{"compound": "Al2InYN4", "space_group": "Pmm2, No. 25", "method": "DFT-PBE", "m_h* (harmonic average over directions) [mₑ]": 0.402}
{"compound": "Zn2CdO3", "space_group": "P6_3mc, No. 186", "method": "PET-OMat-S (machine-learned potential)", "mean atomic volume [A^3/atom]": 14}
{"compound": "Sn2SSe", "space_group": "P4/nmm", "system": "on the lattice of Pb2SSe", "method": "DFT (r2SCAN)", "mean NN distance [Å]": 2.655, "mean bond length between the Sn site and its 6 nearest neighbours [Å]": 3.041}
{"compound": "Bi2TlRbO4", "space_group": "C2, No. 5", "system": "-2% uniaxial deformation along [100]", "method": "DFT-PBE", "remark": "doubtful: the k-points may have missed a band edge, or a crossing of bands", "effective mass of electrons [mₑ]": 0.64}